Calculated properties

## bare W(110) surface, reaction HfCp(NMe2)3 → C11H22HfN3* + H* (by C-H scission; HfCp(NMe2)3 = (cyclopentadienyl)tris(dimethylamido)hafnium) at a full inhibitor layer of aniline (bound by aniline → C6H6N* + ½ H2; 2.7 per nm²), less one molecule per cell,, A = 1.48 nm² per cell
r2SCAN+rVV10 results
remark: not checked against measurements; an unconfirmed saddle
E_TS − E(separated reactants): -1.05 eV
shift of the transition-state energy by the inhibitor, inhibited less uninhibited surface, each at its best site: 2.17 eV

## pristine (100) surface of TiN, reaction Mo(cht)(CO)3 → Mo(cht)(CO)2* + CO* (and then CO leaves to the gas; Mo(cht)(CO)3 = tricarbonyl(cycloheptatriene)molybdenum) at a full inhibitor layer of acetylacetone (enol) (bound by Hacac → C5H7O2* + ½ H2; 3.4 per nm²), less one molecule per cell,, A = 1.78 nm² per cell
rev-vdW-DF2//r2SCAN+rVV10 results
remark: not checked against measurements; a spectator ligand has slipped on or left its metal
E_TS − E(separated reactants): 0.99 eV
activation barrier relative to the adsorbed state: 1.24 eV
shift of the transition-state energy by the inhibitor, inhibited less uninhibited surface, each at its best site: 1.58 eV
E(adsorbed products) − E(separated reactants): 0.47 eV
net reaction energy with reactants and products at infinite separation: 1.32 eV

## bare Cu(100) surface, reaction [C6H6N]* + MoCl5 → Cl* + [C6H6N]MoCl4* at a full inhibitor layer of aniline (bound by aniline → C6H6N* + ½ H2; 3.9 per nm²), A = 1.01 nm² per cell
rev-vdW-DF2//r2SCAN+rVV10 results
remark: not checked against measurements; the top may be a constrained point on the way into the layer
E_TS − E(separated reactants): 0.86 eV

## a-SiO2 slab with 4.1 surface OH per nm², reaction O-H* + RuCpEt(CO)2 → O-Ru(C5H5)(CO)2* + C2H6 (RuCpEt(CO)2 = dicarbonyl(cyclopentadienyl)(ethyl)ruthenium) at a full inhibitor layer of bis(dimethylamino)dimethylsilane (bound by SiMe2(NMe2)2 + H* → SiC4H12N* + C2H7N; 2.1 per nm²), A = 1.45 nm² per cell
HSE06-D3(BJ)//r2SCAN+rVV10 results
remark: not checked against measurements; a structure isn't fully relaxed; from a constrained structure, not a true saddle; one patch of a glass that a learned potential made; the slab has a lower form
E_TS − E(separated reactants): 3.11 eV
activation barrier relative to the adsorbed state: 3.92 eV
shift of the transition-state energy by the inhibitor, inhibited less uninhibited surface, each at its best site: 3.05 eV

## amine-functionalized monoclinic HfO2(001) bearing 3.8 bridging NH2 and 3.8 bridging OH groups per square nanometer, reaction N-H* + MoCl5 → N-MoCl4* + HCl, A = 1.06 nm² per cell
r2SCAN+rVV10 results
remark: this method missed its lab check on barriers; other bonds change too; the slab has a lower form
E_TS − E(separated reactants): -1.04 eV

## bare Ru(0001) surface, reaction [C6H6N]* + Al(iBu)3 → iBu* + [C6H6N]Al(iBu)2* (Al(iBu)3 = triisobutylaluminium) at a full inhibitor layer of aniline (bound by aniline → C6H6N* + ½ H2; 1.9 per nm²), A = 1.57 nm² per cell
optB88-vdW//r2SCAN+rVV10 results
remark: not checked against measurements; a higher saddle may lie on the way; an unconfirmed saddle
E_TS − E(separated reactants): -1.33 eV
activation barrier relative to the adsorbed state: 0.66 eV

## bare Mo(110) surface, reaction Ta(NtBu)(NMe2)3 → C10H26N4Ta* + H* (by C-H scission; Ta(NtBu)(NMe2)3 = (tert-butylimido)tris(dimethylamido)tantalum) at a full inhibitor layer of aniline (bound by aniline → C6H6N* + ½ H2; 2.6 per nm²), A = 1.54 nm² per cell
rev-vdW-DF2//r2SCAN+rVV10 results
remark: not checked against measurements; an unconfirmed saddle
E_TS − E(separated reactants): 1.04 eV
activation barrier relative to the adsorbed state: 1.85 eV
shift of the transition-state energy by the inhibitor, inhibited less uninhibited surface, each at its best site: 4.01 eV

## amorphous Si3N4 with 4.3×10¹⁴ cm⁻² NH2 and 4.3×10¹⁴ cm⁻² NH, reaction [C2H4S2]H* + Ru(EtCp)2 → [C2H4S2]Ru(EtCp)* + EtCpH (Ru(EtCp)2 = bis(ethylcyclopentadienyl)ruthenium) at a full inhibitor layer of 1,2-ethanedithiol (bound by ethanedithiol + NH2* → C2H5S2* + NH3; 3.4 per nm²), A = 1.16 nm² per cell
rev-vdW-DF2//r2SCAN+rVV10 results
remark: not checked against measurements; its edge-sharing tetrahedra may be unusually reactive; one patch of a glass that a learned potential made; the reference layer relaxed to a lower form; the slab has a lower form
E_TS − E(separated reactants): 0.93 eV
E(adsorbed products) − E(separated reactants): -0.11 eV
net reaction energy with reactants and products at infinite separation: 0.47 eV